bare Cu(111) slab, H2O adsorbed on a full inhibitor layer of ethanol (bound by EtOH → C2H5O* + ½ H2; 4.7 per nm²), cell footprint 1.48 nm² by rev-vdW-DF2//r2SCAN+rVV10 (remark: r2SCAN+rVV10 missed its lab check on layers' densities and losses; includes a rearrangement of the surface) -> molecular adsorption energy (negative if bound) -0.45 eV